First-principles data

At the r2SCAN level, NiCo4 [I4/m] shows a DOS(EF) of 0.90 per eV per atom.
According to r2SCAN, Zr6Rh2N [C2/m] has a DOS(EF) of 0.87 per eV per atom.
According to r2SCAN, Zn2Cu4Mg [I4/mmm] has a DOS(EF) of 0.31 per eV per atom.
At the r2SCAN level, Co7Mg4As6 [Im-3m] shows a DOS(EF) of 0.26 per eV per atom.
At the r2SCAN level, IrNiCaSi2 [I-4m2] shows a DOS(EF) of 0.41 per eV per atom.
According to r2SCAN, AuPtScY [P4mm] has a DOS(EF) of 0.69 per eV per atom.
According to r2SCAN, SnZrHfC [P-3m1] has a DOS(EF) of 0.39 per eV per atom.
According to r2SCAN, SnCa4Sb [P4/mmm] has a DOS(EF) of 0.50 per eV per atom.
According to r2SCAN, Sc6TeSe3S2 [C2/m] has a DOS(EF) of 0.58 per eV per atom.
At the r2SCAN level, Fe2Ni4Al27 [P1] shows a DOS(EF) of 0.24 per eV per atom.
According to r2SCAN, Sn4NiCoLa2 [Amm2] has a DOS(EF) of 0.32 per eV per atom.
According to r2SCAN, TaNb12Pd3 [Pmmm] has a DOS(EF) of 1.05 per eV per atom.
According to r2SCAN, Zn2Ag4MgSr [R-3m] has a DOS(EF) of 0.40 per eV per atom.
At the r2SCAN level, Pd3In2Se2 [R-3m] shows a DOS(EF) of 0.41 per eV per atom.
At the r2SCAN level, GaPd4Sr2Ge3 [P-4m2] shows a DOS(EF) of 0.51 per eV per atom.
At the r2SCAN level, HfPdZn11 [C2/m] shows a DOS(EF) of 0.25 per eV per atom.